Calculated properties

* WTe2, Re substituting for W in a sheet, 1 in 12: GGA-PBEsol lattice constant a 3.496 Å, height between the outermost atoms 3.709 Å, mean distance from the doped site to its 6 nearest neighbours 2.672 Å, change in area per atom 0.439 %
* diamond-cubic Ge in Fd-3m: GFN1-xTB (tight binding) longitudinal speed of sound in a polycrystal 4.780 km/s, transverse speed of sound in a polycrystal 2.567 km/s, elastic Debye temperature 294.3 K [experiment: longitudinal speed of sound 5400 m/s (low frequency), transverse speed of sound 3.18 km/s (298 K, quasi-isotropic), Debye temperature 362 K (below 4 K)]